rev-vdW-DF2 run on acac dissociation from adsorbed Al(acac)(CH3)2 to Al(CH3)2* + acac* on Al-terminated Ni2Al3(10-11), acac: acetylacetonate (remark: this method puts whole depositions too far uphill) finished: ΔE of reaction with adsorbates at infinite separation = 0.60 eV
a mean-field microkinetic model on rev-vdW-DF2 (worse than guessing on published processes) run on thermal ALD recipe for IrSi on silicon-terminated IrSi(011) (axis convention b < a < c) with Ir(acetylacetonate)(CO)2 dosed before SiH3CH3, doses: 10 Pa for 2 s then 100 Pa for 10 s, with 5 s purges, acac: acetylacetonate (remark: this model missed its lab check; growth from the precursor alone may be false; the precursor already loosens a ligand as it lands; the model has no sink for the precursor's carbon, so any that stays limits growth; saturation is unsure, as dense layers rebuild the surface; no growth of IrSi, with solid C favoured; that may be false, as this functional puts deposition too far uphill) finished: net GPC (Ir, 200 °C) = 0.050 atoms/nm²
BEEF-vdW on rescaled rev-vdW-DF2 geometries run on outward diffusion of F at the Si-terminated C54-TiSi2(111) surface, axes a < b < c, 1.5 F atoms/nm², from its most stable site 2.15 to 4.3 Å deep to that up to 2.15 Å deep (remark: not checked against measurements; the clean surface is partly reconstructed; a host atom moved far off its site; a lower route may have been missed; not the effective barrier, as the route passes a lower minimum that would trap the atom) finished: saddle-point energy relative to the initial site, ZPE not included = 0.71 eV
r²SCAN+rVV10 run on α-PbO2-type TiO2 supercell of 16 formula units with 1 Ti replaced by In and another 1 by V, lowest in energy of the arrangements tried, cell shape and volume relaxed, space group P1 (remark: not checked against measurements; the α-PbO2-type cell's phonons weren't tested) finished: average distance from Ti to its bonded neighbors = 1.938 Å, Ti-site ECoN = 5.5, average distance from V to its bonded neighbors = 1.802 Å, V-site ECoN = 4.5, average distance from In to its bonded neighbors = 2.116 Å, In-site ECoN = 5.9
r²SCAN on HSE06 geometries run on monoclinic hafnium(IV) oxide (P21/c, no. 14), Sc–Sc defect pair (Sc_{Hf}–Sc_{Hf}), charge -1, spin 1/2, about C1 symmetry, nucleus: O with 2 Hf at 2.03 to 2.11 Å and 1 Sc at 2.06 Å, 2.81 Å from the atom with the most spin (remark: this charge is never the stable one; in a test radical the isotropic part was over 25% off the all-electron value) finished: isotropic hyperfine parameter a for ¹⁷O = -10.3 MHz, A_dip(¹⁷O) (A∥ = A_iso + 2A_dip) = -9.52 MHz
RPBE//rev-vdW-DF2 run on N2O* decomposition to N2* + O* over Rh(111) in the presence of coadsorbed ethylcyclopentadienyl (EtCp) at 1.9 nm⁻², 1.57 nm² of surface per periodic cell (remark: no saddle was found on the path; the top lies below the separated reactants or products) finished: peak energy of the proposed pathway relative to the adsorbed products at infinite separation = 2.57 eV, apparent activation energy along the proposed path, relative to the reactant in the gas phase = 0.26 eV
G0W0@r²SCAN + r²SCAN relaxation energies run on ZrSiO4 (I41/amd), interstitial Mo (remark: a lower state may be missing; less sure for a partly filled d or f shell; the host's gap may be too narrow; not converged with the cell's size; not checked against measurements) finished: (0/+) level relative to the valence band maximum = 5.21 eV, (2−/0) level relative to the valence band maximum = 5.89 eV
r2SCAN run on Ta (elemental tantalum) (Im-3m, no. 229), He interstitial (He_{i}), p(He) = 1 bar, compound formation neglected (remark: not checked against measurements) finished: log₁₀ solubility of He (He/host atomic ratio) at 100 °C = -51.7, log₁₀ solubility of He (He/host atomic ratio) at 400 °C = -31.1, log₁₀ solubility of He (He/host atomic ratio) at 800 °C = -21.5
RPBE//r²SCAN+rVV10 run on SiO2(101) surface (α-cristobalite) bearing 4.9 OH/nm² as single silanols, reaction O-WCl4* + N2H4 → O-WCl3(NHNH2)* + HCl (co-reactant's ligand exchange; following O-H* + WCl5 → O-WCl4* + HCl; the grafted W is bonded to one O and one OH of the surface), cell cross-section 1.63 nm² parallel to the surface (remark: not checked against measurements; other bonds change too) finished: net reaction energy including product desorption, from separated reactants to separated products = -0.09 eV, reaction energy ΔE, separated reactants → adsorbed products (before desorption) = -0.03 eV, energy required to desorb the gaseous product = -0.05 eV
r²SCAN molecular dynamics run on Si2N2O (disilicon dinitride oxide), Si primary knock-on atom (PKA), sinoite structure with axes ordered c < b < a, struck atom with 3 N and 1 O neighbours, 200-atom supercell at 0 K, kicked along [-1 0.3 -0.33], 23° from pointing at a bonded neighbour, on a path that misses the O atom 1.5 Å ahead by 0.6 Å, one trajectory after a 32.6 eV recoil finished: excess potential energy over the defect-free crystal at t = 37.58 fs = 23.53 eV, excess potential energy over the defect-free crystal at t = 55.86 fs = 25.08 eV, excess potential energy over the defect-free crystal at t = 82.77 fs = 26.45 eV, excess potential energy over the defect-free crystal at t = 124.73 fs = 23.71 eV, excess potential energy over the defect-free crystal at t = 185.21 fs = 22.61 eV, excess potential energy over the defect-free crystal at t = 276.43 fs = 21.05 eV
rev-vdW-DF2 run on Si2H6 adsorbed on O-precovered (17.0 nm⁻²) Si-terminated Mo3Si(110), 1.35 nm² of surface per periodic cell (remark: the surface itself rearranges; the layer rearranges into a lower form than its reference; it may split as it lands; the layer has a lower arrangement that the search missed; the search may have missed a lower arrangement of the layer; may include a further rebuilding of the surface) finished: net atoms-in-molecules (AIM) charge of the adsorbate = 0.10 e, adsorbate-induced work function change = -1.05 eV, highest unscaled harmonic adsorbate frequency ω_max = 2225 cm⁻¹
PBEsol on r²SCAN+rVV10 geometries run on vacuum-separated Hf0.5Zr0.5O2 (001) slab containing 6 cation planes and constructed from the non-centrosymmetric orthorhombic structure (space group Pca2_1), polar axis c, Hf and Zr in alternate planes, 1×2 cell, with 2 × (OH⁻ added on the positive face and H⁺ added on the negative face), doped with 1 Y for Hf and 1 interstitial H per 53 Å² cell, dopants in the outermost cation layer at the polarization's positive face (remark: not checked against measurements; includes a lasting rearrangement of the host) finished: E_sol relative to bixbyite Y2O3 and H2O (taken up) and monoclinic HfO2 (given off) = -1.145 eV per Y
HSE06 run on bixbyite In2O3 (Ia-3), Hf on In's site next to Zn on In's site, charge +1, spin 1/2, on the In site with 6 O at a mean 2.19 Å and the In site with 6 O at a mean 2.19 Å, about C1 symmetry, nucleus: Hf with 6 O at 2.04 to 2.20 Å, part of the defect, 5.07 Å from the atom with the most spin (remark: a lower, rearranged state exists) finished: N↑ − N↓ in the atom's Voronoi cell = 0.000 electrons
r²SCAN+rVV10 run on AbC AbC-stacked parallel MgCl2-on-PtS2 heterobilayer, stacking listed bottom to top, anions in uppercase, layers strained to a common in-plane lattice constant (remark: not checked against measurements) finished: valence-band maximum (VBM) energy referenced to the upper vacuum level, at a fraction 0.25 of the path from Γ to K = -6.463 eV, wavefunction weight on layer 1 from the bottom at the valence band edge E_v = 98 %, wavefunction weight on layer 2 from the bottom at the valence band edge E_v = 2 %, conduction band minimum (CBM) relative to the top-side vacuum level, at 0.46 of the way from Γ to M = -4.473 eV, CBM weight on layer 1 from the bottom = 99 %, CBM weight on layer 2 from the bottom = 1 %
r²SCAN+rVV10 run on a shorted capacitor of tetragonal (P4mm) PbZr0.5Ti0.5O3 (001) between Pd(001) electrodes, 16 cation planes thick, ending in (Zr,Ti)O2 below and PbO above, ordered alloy, fcc Pd strained to fit the film, single domain, polarized away from the top interface, planes counted from the interface that the polarization points away from (remark: not checked against measurements; an interface reacted) finished: average atoms-in-molecules (AIM) charge per cation in cation layer 1 = 1.28 e, average atoms-in-molecules (AIM) charge per cation in cation layer 2 = 2.44 e, average atoms-in-molecules (AIM) charge per cation in cation layer 3 = 1.39 e, average atoms-in-molecules (AIM) charge per cation in cation layer 4 = 2.46 e, average atoms-in-molecules (AIM) charge per cation in cation layer 5 = 1.40 e, average atoms-in-molecules (AIM) charge per cation in cation layer 6 = 2.46 e
HSE06 run on wurtzite GaN (P63mc), Mn on Ga's site next to Sn on Ga's site, charge +1, spin 2, about C1 symmetry, nucleus: Ga with 4 N at 1.94 to 1.96 Å, 3.16 Å from the atom with the most spin (remark: the isotropic part lacks core polarization) finished: gallium-69 hyperfine parameter along the principal axis of weakest coupling = 15.1 MHz, middle principal value of A(⁶⁹Ga) by magnitude = 15.6 MHz, ⁶⁹Ga A-tensor eigenvalue of largest magnitude = 18.9 MHz
r²SCAN on HSE06 geometries run on 4H-SiC (P63mc), Ca on Si's site, 4H polytype, charge +1, spin 3/2, on the quasi-cubic site of Si, about Cs symmetry, nucleus: C with 4 Si at 1.88 to 1.89 Å, 2.86 Å from the atom with the most spin, mean of 2 alike (remark: a state with opposed spins is lower; the ground state is unsure; in a test radical the isotropic part was over 25% off the all-electron value) finished: carbon-13 contact hyperfine coupling = 5.82 MHz, b(¹³C) (where A∥ = a + 2b) = 2.15 MHz
LC-ωPBE-D3(BJ)/SMD//B3LYP-D4 run on aqueous cleavage of the Hf-O bond of Hf(OSiH3)2(OH)-OSiH3 (a cluster model of a silicate of Hf) by acid hydrolysis with H3O⁺, microsolvated by 3 additional H2O, c(etchant) = 1 mol/L, bond hydrolysis (remark: this method missed its lab check; the change with temperature is unreliable; the metal has fewer neighbors than in many solids, so may react far more easily than its film; the metal may hold too few waters; ωB97M-V's barriers on metals are below measured ones; forms with a further bridge, which can be much lower, were left out) finished: log10 of the per-bond transition state theory rate in s⁻¹ at 80 °C in 1 M etchant = 4.1, log10 of the per-bond transition state theory rate in s⁻¹ at 160 °C in 1 M etchant = 5.6
ωB97M-V/SMD//B3LYP-D4 run on aqueous-phase scission of the indium–oxygen bond in In(OH)2(H2O)-OIn(OH)2(H2O) (a molecular model for In2O3) by H3PO4, extra explicit waters: 3, etchant: 1 M, path: new group binds to the metal first (remark: this method missed its lab check; includes the metal's uptake of water; the metal may hold too few waters; forms with a further bridge, which can be much lower, were left out) finished: product-complex free energy at 25 °C, referenced to the free reactants = -92.6 kJ mol⁻¹
PW6B95-D3(BJ)//ωB97X-D3(BJ) run on gas-phase silylation MoH2(EtCp)2 + SiH4 → MoH(EtCp)2(SiH3) + H2 (remark: not checked against measurements) finished: ΔH‡ (298 K, singlet path, vs. separated reactants) = 177.6 kJ mol⁻¹
r2SCAN run on diffusion of the pair of substitutional S and a vacancy on Al sites along the Σ5 (310)[001] symmetric tilt grain boundary in CsCl-type IrAl (remark: not checked against measurements) finished: barrier height for diffusive migration along [001] = 1.89 eV
TASK run on vacant oxygen site near the boundary between the Al2O3 overlayer and gallium-terminated GaAs(001), 0.1 Å into the amorphous Al2O3 from interface 1, the upper cation-terminated (001) face of GaAs against Al2O3 (remark: one site in one model; a metastable level in HSE06; includes a wider rearrangement of the stack; the same calculation in HSE06 missed its lab check) finished: (+1/0) charge transition level above the VBM of GaAs = 0.93 eV
PBEsol on HSE06 geometries run on HfO2/SiO2 on Si(001), Si on Hf's site (charge 0; 1.9 Å into the amorphous HfO2 from the SiO2/HfO2 interface nearest the channel's lower face; nearest its centre are Si at 0.0 Å, O at 1.6 Å and O at 1.6 Å) in a stack (remark: atoms' shifts narrowly missed their lab check; one small model of the interface; includes a wider rearrangement of the stack) finished: defect-induced initial-state O 1s binding-energy shift for one atom 1.6 Å from the defect center (lower-valued of 2 site types at that distance) = 0.04 eV, initial-state O 1s core-electron binding energy shift (ΔCEBE) induced by the defect on one atom lying 1.6 Å from its centre, the higher in value of 2 classes at that radius = 0.10 eV, defect-induced initial-state O 1s binding-energy shift for one atom 1.7 Å from the defect center (lower-valued of 2 site types at that distance) = 0.45 eV, initial-state O 1s core-electron binding energy shift (ΔCEBE) induced by the defect on one atom lying 1.7 Å from its centre, the higher in value of 2 classes at that radius = 0.93 eV, defect-induced Si 2p BE shift in the initial-state approximation (one atom, 3.0 Å from the defect center) = 0.67 eV, defect-induced Hf 4f BE shift in the initial-state approximation (one atom, 3.2 Å from the defect center) = -0.03 eV
binary-encounter-Bethe (BEB) theory on G0W0 levels//ωB97X-D3(BJ) run on gaseous CoO(OH), name: hydroxooxocobalt (remark: not checked against measurements) finished: electron-impact total ionization cross section (TICS) at 12 eV = 0.106 Å², electron-impact total ionization cross section (TICS) at 15 eV = 0.827 Å², electron-impact total ionization cross section (TICS) at 20 eV = 2.20 Å², electron-impact total ionization cross section (TICS) at 30 eV = 4.18 Å², electron-impact total ionization cross section (TICS) at 50 eV = 6.19 Å², electron-impact total ionization cross section (TICS) at 70 eV = 6.94 Å²
DD-PBE0 on HSE06 geometries run on alpha-quartz GeO2 (P3121), F on O's site next to Si on Ge's site, charge 0, spin 1/2, about C1 symmetry, nucleus: Ge with 3 O at 1.77 to 1.78 Å, with the most spin (remark: this charge is never the stable one; the isotropic part lacks core polarization) finished: ⁷³Ge isotropic HF parameter a = -789 MHz, b(⁷³Ge) (hyperfine tensor with A∥ = a + 2b) = -20.9 MHz
ωB97M-V//ωB97X-D3(BJ) run on gaseous HfCl3(hmds), name: (bis(trimethylsilyl)amido)trichlorohafnium finished: Hf 5d character of the excess-electron orbital in the relaxed anion = 63 %, Hf 6s character of the excess-electron orbital in the relaxed anion = 16 %, Cl 3p character of the excess-electron orbital in the relaxed anion = 8 %, contribution from outside the free atoms' occupied shells to the extra electron's orbital in the optimised anion = 8 %, rms radius of the added electron's orbital at the anion equilibrium geometry = 1.8 Å
PBEsol run on amorphous InGaZnO4 surface carrying 6.9 × 10¹⁴ OH/cm², band of the W-F stretch of F bonded to W (mixed with the bend of OH bonded to two Zn; the lower in wavenumber of 2 such; one mode per cell) at the reacting site before the step O-H* + O-WF5* → (O)2WF4* + HF (earlier: WF6 binds at O-H and loses F as HF), cell covering 1.2 square nanometres (remark: not checked against measurements; one small patch, and a learned potential made the glass) finished: surface-normal component of the infrared intensity per cell = 18 km/mol
harmonic transition-state theory on RPBE//rev-vdW-DF2 run on the reaction NH* + O* → OH* + N* on Al/Ru-terminated RuAl(110) finished: common logarithm of the rate constant of the forward reaction in s⁻¹ per site, at 200 °C and unit coverages = 0.2, common logarithm of the rate constant of the forward reaction in s⁻¹ per site, at 300 °C and unit coverages = 2.5, common logarithm of the rate constant of the forward reaction in s⁻¹ per site, at 400 °C and unit coverages = 4.2, log10(k_rev/s⁻¹) at 300 °C, per site at unit coverages = 4.7
transition-state theory on rev-vdW-DF2//r²SCAN+rVV10 run on Si(111) surface with H termination, reaction Ga(CH3)3(g) + H* → Ga(CH3)2* + CH4(g) (exchange with a surface group; the two bonds swap partners) at a surface Si atom, cell cross-section 1.15 nm² parallel to the surface (remark: not checked against measurements) finished: log10 of the reaction rate per free site in s⁻¹ from the gas at 1 Torr and 400 °C = -6.1, log10 of the reaction rate per free site in s⁻¹ from the gas at 1 Torr and 600 °C = -4.6, log10 of the reaction rate per free site in s⁻¹ from the gas at 1 Torr and 800 °C = -3.7, log10 of the reaction rate per free site in s⁻¹ from the gas at 1 Torr and 1000 °C = -3.0, log10 of the surface reaction rate constant in s⁻¹, starting from the adsorbed state, at 400 °C = 3.3, log10 of the surface reaction rate constant in s⁻¹, starting from the adsorbed state, at 600 °C = 5.3
rev-vdW-DF2 run on HBr adsorbed on Br-precovered (6.5 nm⁻²) Si-terminated NbSi2(10-12), 1.53 nm² of surface per periodic cell (remark: the surface itself rearranges) finished: net atoms-in-molecules (AIM) charge of the adsorbate = -0.03 e, adsorbate-induced work function change = 0.16 eV, highest unscaled harmonic adsorbate frequency ω_max = 2276 cm⁻¹
PBEsol on r²SCAN geometries run on Ta2C (ditantalum carbide) (P-3m1, no. 164), vacancy-mediated Cd diffusion, substitutional on the Ta site, paired with V_Ta (remark: not checked against measurements) finished: impurity–vacancy binding energy (positive if attractive) = 1.13 eV
r²SCAN+rVV10 run on a free-standing (101) film of 6 cation layers cut from tetragonal (P42/nmc) ZrO2, indexed on a 3.6 × 3.6 × 5.2 Å cell, with 2 H2O taken up on each face, doped with 1 Ti for Zr per 45 Å² cell, dopants in the middle layers (remark: not checked against measurements) finished: doping reaction energy (reactant: rutile TiO2, by-product: monoclinic ZrO2) = 0.320 eV per Ti